tetragonal Ag2MnSbS4 (I-42m) by HSE06 => formation energy -0.37 eV/atom
hexagonal PdAg3 (P6_3/mmc) by vdW-DF3-opt2 => formation energy -0.05 eV/atom
Ag2InGaSe2Te2 (C2), +3% biaxial strain in the (001) plane by r2SCAN (remark: without LO-TO splitting) => highest zone-center phonon 205 cm-1
rhombohedral Ba2OsBiO6 (R-3), at 1.5 GPa by SevenNet-l3i5+D3(BJ) (machine-learned potential) (remark: not the ground state) => lowest optical phonon at the zone centre (negative if imaginary) 46.54 cm⁻¹